Computed values

1. Ge5Si (Cm), P substituting for Si, under +1.5% of biaxial strain in the (11-20) plane ({110} on the underlying cubic axes), 1 in 4: PET-MAD-S 1.6 (machine-learned potential) substitution energy 0.41 eV
2. Al4P2NAs (Pm): HSE03 calculated band gap 0.00 eV
3. GdLiSe$_2$ (R$\bar{3}$m, #166), (11$\bar{2}$0) surface, film thickness 4.1 Å: DFT (PBEsol) electron affinity 3.73 eV
4. AlBiO$_3$ (C2/m, #12), (1 0 0) surface, film thickness 11.8 Å: PW91 ionization potential 5.96 eV
5. Fe2RhCo (Fm-3m), (110) surface, 4.1 Å film: DFT (PBEsol) work function 4.82 eV
6. CoF3 (R-3c), (10-10) surface, 5.9 Å film: PET-OMat-S (machine-learned potential) (remark: not the ground state) surface energy 0.33 J/m²
7. BeSiZr (P6$_3$/mmc, #194), (11$\bar{2}$0) surface, film thickness 9.3 Å: revTPSS (remark: doubtful: it includes the strain energy of another functional's geometry) surface energy 2.56 J/m²
8. C$_3$NTi$_4$ (R$\bar{3}$m, #166), (11$\bar{2}$0) surface, film thickness 4.5 Å: DFT (PBEsol) work function 3.95 eV